DFT results

With HSE06, as a correction to r2SCAN+rVV10, we obtain for the (0001) surface of Sc2Cr2GeO11 in R-3 a HSE06 ionization potential of 9.98 eV and a depth of the HSE06 conduction band edge below the vacuum level at the most stable surface of 6.82 eV.

With HSE06, as a correction to r2SCAN+rVV10, we obtain for a (110) slab of cesium nickel telluride (Cs2NiTe3) in Cmcm (remark: the crystal distorts in a learned potential) a HSE06 ionization potential of 3.74 eV and a depth of the HSE06 conduction band edge below the vacuum level at the most stable surface of 2.50 eV.

Calculations on HInO5Se(100) surface in P-1 with HSE06, as a correction to r2SCAN+rVV10 (remark: about 0.9 eV less on a face of like energy) yield a HSE06 ionization potential of 10.76 eV and a depth of the HSE06 conduction band edge below the vacuum level at the most stable surface of 5.90 eV.

Calculations on Br2Cl8Ga2Hg3I14Sn6(001) surface in P-1 with HSE06, as a correction to r2SCAN+rVV10 yield a HSE06 ionization potential of 7.96 eV.

With HSE06, with the vacuum from r2SCAN+rVV10, we obtain for a (100) slab of barium thorium sulfide (BaThS4) in P21 (against: TiO2) a HSE06 ionization potential of 5.68 eV and a depth of the HSE06 conduction band minimum below the vacuum level of 3.94 eV.

With HSE06, as a correction to r2SCAN, we obtain for Dy2GeMgO6(010) surface in P21/c (against: GaAs) (remark: 4f levels left out) a HSE06 ionization potential of 7.79 eV and a depth of the HSE06 conduction band minimum below the vacuum level of 1.08 eV.

Calculations on ordered AgAlTe0.5S1.5(001) surface in C2 with HSE06, as a correction to r2SCAN+rVV10 (remark: from the mean of two faces 0.4 eV apart) yield a HSE06 ionization potential of 6.41 eV and a depth of the HSE06 conduction band minimum below the vacuum level of 3.79 eV.

Calculations on the (100) surface of CsGeBr3 in Cmc21 with HSE06, as a correction to r2SCAN+rVV10 (remark: about 0.9 eV less on a face of like energy) yield a HSE06 ionization potential of 4.98 eV and a depth of the HSE06 conduction band minimum below the vacuum level of 3.58 eV.